crystal	symmetry	system	theory	remark	result
β-Ga$_2$O$_3$	C2/m, #12	$\mathrm{F_{O}}$-$\mathrm{N_{O}}$	HSE	F_O–N_O(+4) may not be converged	metastable transition level above valence band (+4/+3) 1.01 eV; metastable transition level below conduction band (+4/+3) 3.18 eV
ferroelectric orthorhombic HfO$_2$	-	$\mathrm{Sr_{Hf}}$	HSE	-	metastable transition level above valence band (0/-1) 1.29 eV; metastable transition level below conduction band (0/-1) 4.79 eV; metastable transition level above valence band (-1/-2) 1.08 eV; metastable transition level below conduction band (-1/-2) 5.01 eV
ordered Hf$_{0.5}$Zr$_{0.5}$O$_2$	Pc, #7	$\mathrm{Al_{Hf}}$-$\mathrm{Al_{Hf}}$, an ordered alloy	r²SCAN	the host may rearrange around Al_Hf–Al_Hf(0)	metastable transition level above valence band (0/-1) 1.02 eV
α-quartz SiO$_2$	-	$\mathrm{V_{O}}$-$\mathrm{V_{Si}}$	HSE	-	metastable transition level above valence band (+1/0) 1.21 eV; metastable transition level below conduction band (+1/0) 6.57 eV
m-ZrO$_2$	-	$\mathrm{Ca_{Zr}}$-$\mathrm{Ti_{Zr}}$	r²SCAN	the host may rearrange around Ca_Zr–Ti_Zr(0)	metastable transition level above valence band (0/-1) 0.78 eV
alpha-Al$_2$O$_3$	R$\bar{3}$c, #167	$\mathrm{Ga_{Al}}$-$\mathrm{Zn_{Al}}$	HSE	some electrons of Ga_Al–Zn_Al(-3) may be the host's own	metastable transition level above valence band (-2/-3) 7.51 eV; metastable transition level below conduction band (-2/-3) 0.60 eV
hexagonal La$_2$O$_3$	-	$\mathrm{Sr_{La}}$-$\mathrm{V_{La}}$	HSE	the host may rearrange around Sr_La–v_La(-2)	metastable transition level above valence band (-1/-2) 1.21 eV; metastable transition level below conduction band (-1/-2) 4.10 eV; metastable transition level above valence band (-2/-3) 2.30 eV; metastable transition level below conduction band (-2/-3) 3.01 eV
bixbyite In$_2$O$_3$	Ia$\bar{3}$, #206	$\mathrm{Ge_{In}}$-$\mathrm{N_{O}}$	HSE	the host may rearrange around Ge_In–N_O(+5); Ge_In–N_O(+5) may not be converged	metastable transition level above valence band (+5/+4) 0.70 eV; metastable transition level below conduction band (+5/+4) 1.90 eV